tetragonal LaMg2Si2 in #139 was studied in DFT-r2SCAN, where its N(E) within ~0.4 eV of E_F equals 0.415 states/eV per atom. Cs2AgAuBr2Cl4 in Fmmm was studied in DFT-r2SCAN, where its electron effective mass equals 0.30 m_0. Within DFT-r2SCAN, antimony substituting for tin in triclinic SnSiTe3 in #2 (sublattice concentration 1/6) is found to have a ΔE_sub of 0.59 eV. Within DFT-HSE06, Au4Ag2Li2Cd in C2/m is found to have an atomic volume of 17.2 Å³ per atom. Sr2Nb2O7 in C2/m was studied in rMS-RPBEl (remark: doubtful: it includes the strain energy of another functional's geometry), where its E_f equals -2.81 eV/atom. Within r2SCAN+rVV10, a neutral missing calcium atom in trigonal Pb2CaTe3 in #164 (24 atoms per supercell) is found to have a calculated largest spacing between adjacent energy levels near the Fermi level of 1.460 eV and a calculated HOMO-LUMO energy gap ΔE_HL of 0.000 eV. Within DFT-HSE06, Ni substituting for Si in BaCo2Si2 in I4/mmm (1 in 10) (remark: doubtful: this method may have relaxed the cell to another structure than the given one) is found to have a N(E) within ~0.4 eV of E_F of 0.330 states/eV per atom. A neutral missing silver atom in monoclinic SnAgYTe3 in #11 (24 atoms per supercell) was studied in DFT-r2SCAN, where its mean outward NN displacement Δr around the defect equals -0.091 Å and its maximum host-atom displacement equals 0.933 Å. orthorhombic Cu2BeGeSe4 in #38 was studied in PET-OMAD-S (machine-learned potential), where its atomic volume equals 20.0 Å³ per atom. Within DFT-PBEsol, a neutral missing vanadium atom in cubic Rh7V in #225 (32-atom supercell, Rh-rich conditions) is found to have an energy of formation of 1.09 eV. Within DFT-PBEsol, Sc substituting for Zr in Zr6GaBi in Pm-3 (1 in 24) is found to have a N(E) within ~0.4 eV of E_F of 1.188 states/eV per atom. Within r2SCAN+rVV10, a (11-20) slab of trigonal AlAgCo2 in #156 (slab thickness = 5.4 Å) is found to have a N(E) within ~0.2 eV of E_F of 0.610 states/eV per atom, a spin polarization P close to the Fermi level of -45.74 % and a maximum spin magnetic moment on a single atom of 2.159 Bohr magnetons. A (110) slab of tetragonal Ni2PdCo3 in #123 (slab thickness = 7.1 Å) was studied in DFT-HSE06 (remark: doubtful: the cells may be in different spin or electronic states, so their differences needn't come from the stated change), where its electron work function equals 4.31 eV. A neutral Bi-on-Sr antisite in Sr2LuBiO6 in C2/m (30-atom cell, from the pure elements) was studied in DFT-PBEsol, where its energy of formation equals 4.39 eV. A sheet of MoVS3Se in Pm (2 layers) was studied in r2SCAN+D3(BJ)-ATM, where its calculated band-gap energy equals 0.00 eV. A neutral gold-on-platinum antisite defect in tetragonal AuPt2Sc3 in #123 (24 atoms per supercell) was studied in DFT-r2SCAN, where its mean outward NN displacement Δr around the defect equals 0.031 Å and its maximum host-atom displacement equals 0.103 Å. Within DFT-HSE06, a (11-20) slab of hexagonal PdTi2N in #194 (slab thickness = 5.9 Å) is found to have an electron work function of 3.36 eV. The (110) surface of CoCuInBi in Pmc21 (12.9 Å film) was studied in BEEF-vdW, where its electron work function equals 4.37 eV. A (10-11) slab of rhombohedral Nb2Ta2Hf in #166 (slab thickness = 11.7 Å) was studied in DFT-PBEsol, where its N(E) within ~0.2 eV of E_F equals 1.455 states/eV per atom. Within DFT-PBEsol, rhombohedral AlGa3N3P in #160 is found to have an E_f of -0.49 eV/atom. Within DFT-HSE06, hexagonal SnGa5Sr3Ba2 in #187 is found to have a N(E) within ~0.4 eV of E_F of 0.263 states/eV per atom. Within DFT-PBEsol, GdZn2Al2 in Fmmm is found to have a net magnetization of 1.41 Bohr magnetons per atom. Within DFT (LDA), boron substituting for carbon (next to 3 Nb and 2 Ta) in hexagonal NbTaC2 in #187 (sublattice concentration 1/16) (remark: doubtful: it includes the strain energy of another functional's geometry) is found to have a ΔE_sub of 0.56 eV. Within DFT-r2SCAN, a (11-20) slab of trigonal BiIn5Ag2Ni2 in #156 (slab thickness = 9.0 Å) is found to have a surface formation energy of 0.52 J/m2.